Calculated properties

Q: What does HISS give for a two-dimensional structure of NbMoSe$_3$Te (Pmn2$_1$) (3-layer)?
A: The theoretical band gap is 0.00 eV.

Task: estimate the DFT-r2SCAN result for Mg$_4$Bi$_2$N (I4/mmm).
Answer: theoretical band gap 0.00 eV